First-principles data

Ge2Si2TiZr [No. 3], Hf_Ti (10-fold site), 25% Hf doping by DFT-r2SCAN => density of electronic states g(E) within roughly 0.4 eV on either side of the Fermi level 0.320 states/eV per atom